Within DD-PBE0 on HSE06 geometries, the Ta-Ca pair (Ta_Zr–Ca_Zr) in monoclinic zirconium oxide [P2₁/c] (charge -2, spin 1/2, about C1 symmetry, nucleus: Zr with 7 O at 2.07 to 2.27 Å, 3.46 Å from the atom with the most spin) (remark: not checked against measurements) is found to have a ⁹¹Zr nuclear quadrupole coupling constant (NQCC) of -19.5 MHz.